Simulation summary

According to PBEsol (partly with r²SCAN force constants) + T-matrix and Boltzmann transport, Si-site Ni in 4H-silicon carbide [P63mc] (hexagonal Si position in the 4H lattice, charge q = -2, 2 unpaired e⁻, free-carrier scattering omitted, defects at 1E20/cm3, directional avg.) (remark: the same calculation in r2SCAN missed its lab check on dopants that give free carriers; the defect's scattering is probably a little low; leaves out scattering by the defect's spin or reorientation; from a small supercell, whose images affect the defect strongly; the force constants are rough; sensitive to a small gap between the defect's levels) has a reduction of the lattice thermal conductivity at 300 K of 83 % and an added thermal resistivity at 300 K of 11 m K/kW.